Calculated properties

Task: estimate the HSE06 on r²SCAN geometries result for an In atom (bonded to 6 O at 2.07 to 2.35 Å) in a-InGaZnO<sub>4</sub> model prepared by cooling at 270 K/ps (defect-free, quenched sample 6) (remark: such values missed their lab check, which had only other elements; a learned potential made the glass).
Answer: ¹¹⁵In NMR quadrupolar coupling parameter C_Q 287 MHz